At the ωB97X-D3(BJ) level, gaseous In(O2CH)2 (name: bis(formato)indium) shows a shortest center-to-ligand In-O distance of 2.214 Å, a maximum In–O distance (central atom to ligand) of 2.284 Å, a min ∠O-In-O of 59 ° and a maximum O-In-O angle of 137 °.

According to PBE0-D3(BJ), gaseous In(mmp)3 (mmp: 1-methoxy-2-methyl-2-propoxo) has a smallest In-O interatomic distance, central atom to ligand of 2.019 Å, a maximum centre–ligand In–O bond distance of 2.504 Å, an IAO atomic charge at the In centre of 1.23 e and a Bader partial charge on the In centre of 1.96 e.

At the ωB97X-D3(BJ) level, gaseous In(acac)3⁺ (doublet, cation of: tris(acetylacetonato)indium) shows a shortest center-to-ligand In-O distance of 2.069 Å, a maximum In–O distance (central atom to ligand) of 2.279 Å, a min ∠O-In-O of 78 ° and a maximum O-In-O angle of 167 °.

According to PBE0-D3(BJ), gaseous [In(OSiMe3)3]2 has a smallest In-O interatomic distance, central atom to ligand of 1.970 Å, a maximum centre–ligand In–O bond distance of 2.113 Å, an IAO atomic charge at the In centre of 1.32 e, a Bader partial charge on the In centre of 1.95 e and a M–M distance, where M is the central atom of 3.228 Å.

According to ωB97X-D3(BJ), gaseous In(OH)3⁺ (doublet, cation of: trihydroxoindium) has a shortest center-to-ligand In-O distance of 1.900 Å, a maximum In–O distance (central atom to ligand) of 2.314 Å, a min ∠O-In-O of 90 ° and a maximum O-In-O angle of 177 °.